r2SCAN + harmonic transition-state theory predicts that Cᵢ diffusion in TiAl₃ (titanium trialuminide) (I4/mmm) (along the fastest diffusion direction, nearly isotropic) (remark: not checked against measurements) has a common logarithm of the diffusion constant in m² s⁻¹ at 100 °C of -35.3, a common logarithm of the diffusion constant in m² s⁻¹ at 400 °C of -22.1, a common logarithm of the diffusion constant in m² s⁻¹ at 800 °C of -15.8, a diffusion activation energy Q (from the slope of the Arrhenius plot at 400 °C) of 2.20 eV and a base-10 logarithm of the Arrhenius prefactor for diffusion in m²/s at 400 °C of -5.6.